DFT results

V_In centre in the near-interface region of Al2O3 on cation-terminated In0.5Ga0.5As(001), cation-terminated In0.5Ga0.5As(001)/Al2O3, lower face, interface 2, 0.3 Å inside the In0.5Ga0.5As, 2 As + 3 O site coordination | TASK (remark: one site in one model; the defect moves or rebonds away from this site; includes a wider rearrangement of the stack; not converged with the cell's size; the same calculation in HSE06 missed its lab check) | transition level above valence band of In0.5Ga0.5As (+1/-1) 0.21 eV